Crystal  Space group  System  Theory  Remark  Result
Mo (molybdenum)  Im-3m, No. 229  freestanding 1.42 nm (100) film, 9 monolayers, 300 K, transport along [011]  PBEsol + non-self-consistent spin-orbit coupling on rescaled r²SCAN geometries  not checked against measurements  ballistic Landauer conductance per width 16.8 G₀/nm; area-normalized ballistic conductance 0.925 ×10¹⁵ S/m²; ratio of ballistic conductance per cross-sectional area to that of the bulk 0.757; conductivity relative to bulk at the same constant relaxation time 0.389
Ir (iridium)  Fm-3m, No. 225  freestanding 3.08 nm (100) film, 16 monolayers, 300 K, transport along [011]  PBEsol on rescaled r²SCAN geometries  not checked against measurements  ballistic Landauer conductance per width 66.7 G₀/nm; area-normalized ballistic conductance 1.69 ×10¹⁵ S/m²; ratio of ballistic conductance per cross-sectional area to that of the bulk 0.825; conductivity relative to bulk at the same constant relaxation time 0.700
MoSi2  I4/mmm  free-standing 1.13 nm thick (110) film, 5 atomic layers, 300 K, current along [1-1-1]  RPBE on rescaled r²SCAN geometries  not checked against measurements  ballistic conductance per width G/W at -0.2 eV relative to the Fermi level 5.64 G₀/nm; ballistic conductance per width G/W at -0.1 eV relative to the Fermi level 5.40 G₀/nm; ballistic conductance per width G/W at +0.1 eV relative to the Fermi level 5.58 G₀/nm; ballistic conductance per width G/W at +0.2 eV relative to the Fermi level 6.23 G₀/nm
NiAl  Pm-3m  free-standing 1.29 nm thick (100) film, 9 atomic layers, both faces Al-terminated, with 6.1 H atoms/nm² adsorbed in an ordered layer on the top face, 300 K, current along [011]  r²SCAN  not checked against measurements  ballistic conductance per width G/W at -0.2 eV relative to the Fermi level 15.6 G₀/nm; ballistic conductance per width G/W at -0.1 eV relative to the Fermi level 14.9 G₀/nm; ballistic conductance per width G/W at +0.1 eV relative to the Fermi level 14.3 G₀/nm; ballistic conductance per width G/W at +0.2 eV relative to the Fermi level 14.1 G₀/nm
Co (cobalt)  Fm-3m, No. 225  freestanding 2.2 nm (111) film, 11 monolayers, 300 K, transport along [10-1]  RPBE on rescaled PBEsol geometries  not checked against measurements  ballistic conductance per width G/W at -0.2 eV relative to the Fermi level 34.2 G₀/nm; ballistic conductance per width G/W at -0.1 eV relative to the Fermi level 34.4 G₀/nm; ballistic conductance per width G/W at +0.1 eV relative to the Fermi level 37.4 G₀/nm; ballistic conductance per width G/W at +0.2 eV relative to the Fermi level 39.1 G₀/nm
Al3Sc (scandium trialuminide)  Pm-3m, No. 221  freestanding 1.89 nm (111) film, 8 layers of atoms, upper face decorated with ordered oxygen adatoms (3.5 nm⁻²), J ∥ [10-1], T = 300 K  r²SCAN  not checked against measurements  ballistic conductance per width G/W at -0.2 eV relative to the Fermi level 9.74 G₀/nm; ballistic conductance per width G/W at -0.1 eV relative to the Fermi level 8.32 G₀/nm; ballistic conductance per width G/W at +0.1 eV relative to the Fermi level 7.65 G₀/nm; ballistic conductance per width G/W at +0.2 eV relative to the Fermi level 8.74 G₀/nm
CoAl (cobalt aluminide)  Pm-3m, No. 221  freestanding 4.99 nm (110) film, 25 monolayers, 300 K, transport along [1-10]  GGA-PBEsol  not checked against measurements  ballistic conductance per width G/W at -0.2 eV relative to the Fermi level 23.1 G₀/nm; ballistic conductance per width G/W at -0.1 eV relative to the Fermi level 22.5 G₀/nm; ballistic conductance per width G/W at +0.1 eV relative to the Fermi level 29.8 G₀/nm; ballistic conductance per width G/W at +0.2 eV relative to the Fermi level 38.1 G₀/nm
Al (aluminum)  Fm-3m, No. 225  freestanding 2.96 nm (110) film, 21 monolayers, 300 K, transport along [001]  PBEsol on rescaled r²SCAN geometries  not checked against measurements  ballistic conductance per width G/W at -0.2 eV relative to the Fermi level 47.2 G₀/nm; ballistic conductance per width G/W at -0.1 eV relative to the Fermi level 49.2 G₀/nm; ballistic conductance per width G/W at +0.1 eV relative to the Fermi level 47.3 G₀/nm; ballistic conductance per width G/W at +0.2 eV relative to the Fermi level 47.1 G₀/nm
Rh  Fm-3m  free-standing 1.76 nm thick (111) film, 8 atomic layers, with 8 O atoms/nm² adsorbed in an ordered layer on the top face, 300 K, current along [10-1]  r²SCAN  not checked against measurements; magnetic here, unlike the bulk, perhaps spuriously; functionals differ widely on its moments  ballistic conductance per width G/W at -0.2 eV relative to the Fermi level 36.1 G₀/nm; ballistic conductance per width G/W at -0.1 eV relative to the Fermi level 35.4 G₀/nm; ballistic conductance per width G/W at +0.1 eV relative to the Fermi level 33.8 G₀/nm; ballistic conductance per width G/W at +0.2 eV relative to the Fermi level 33.0 G₀/nm
IrAl  Pm-3m  free-standing 0.43 nm thick (111) film, 5 atomic layers, both faces Al-terminated, 300 K, current along [1-21]  PBEsol on rescaled r²SCAN geometries  not checked against measurements  ballistic Landauer conductance per width 4.31 G₀/nm; area-normalized ballistic conductance 0.774 ×10¹⁵ S/m²; ratio of ballistic conductance per cross-sectional area to that of the bulk 2.38; conductivity relative to bulk at the same constant relaxation time 1.46
PtSi (platinum silicide)  Pnma, No. 62  freestanding 0.84 nm (100) film, 12-atomic-layer slab, both surfaces Si-terminated, unrelaxed spacing of 0.96 Å to the subsurface Pt layer, T = 300 K, transport along [010]  PBEsol on rescaled r²SCAN geometries  not checked against measurements  ballistic Landauer conductance per width 5.71 G₀/nm; area-normalized ballistic conductance 0.527 ×10¹⁵ S/m²; ratio of ballistic conductance per cross-sectional area to that of the bulk 1.21; conductivity relative to bulk at the same constant relaxation time 1.24
RuAl (ruthenium aluminide)  Pm-3m, No. 221  freestanding 0.63 nm (110) film, 3 layers of atoms, upper face decorated with ordered nitrogen adatoms (7.9 nm⁻²), J ∥ [1-10], T = 300 K  PBEsol on rescaled r²SCAN geometries  not checked against measurements  ballistic conductance per width G/W at -0.2 eV relative to the Fermi level 4.29 G₀/nm; ballistic conductance per width G/W at -0.1 eV relative to the Fermi level 4.11 G₀/nm; ballistic conductance per width G/W at +0.1 eV relative to the Fermi level 3.16 G₀/nm; ballistic conductance per width G/W at +0.2 eV relative to the Fermi level 3.53 G₀/nm